Formula; Symmetry; Theory; net magnetization [μB per atom]
BaLaMgRuO6; F-43m; r2SCAN; 0.00
H6 Mg1 Zr2; R-3m; r2SCAN; 0.00
Mn3 S2 Te1; Cmcm; r2SCAN; 0.00
Cl4 Mo1 Sr1; P4/mmm; rev-vdW-DF2; 0.00